Calculated properties

r2SCAN+rVV10 run on α-cristobalite SiO2(101) with 4.9 single silanols per nm², reaction O-In(acac)2* + H2O → O-In(OH)(acac)* + Hacac (co-reactant's ligand exchange; following O-H* + In(acac)3 → O-In(acac)2* + Hacac; the grafted In is bonded to one O and one OH of the surface), 1.63 nm² cell finished: transition-state In-O bond length, longer of the two bonds broken = 2.31 Å, lower bound for the imaginary frequency ν‡ at the saddle point = 380 1/cm